Calculated properties

Compound & Case & Method & Remark & (-/2-) double acceptor level above the valence band [eV] \\
\hline
wurtzite beryllium oxide & Si_O & G0W0 from r2SCAN + r2SCAN relaxation energies & the host's gap may be too narrow; not converged with the cell's size; not checked against measurements & 7.56 \\